formula & space group & system & functional & calculated E$_g$ [eV] \\
\hline
CoAl5 & P-3m1 & (10-10) surface, 7.3 Å film & r2SCAN & 0.00 \\
Si$_3$GeS$_4$ & C2, #5 & - & HSE06+D3 & 0.98 \\